Calculated properties

DFT-HSE06 predicts that the (010) surface of SrCa4O5 (C2/m) (5.1 Å film) has a mean distance to the nearest neighbour of 2.291 Å, a distance between the film's outermost nuclei of 3.526 Å and a shortest distance between two atoms of 2.196 Å.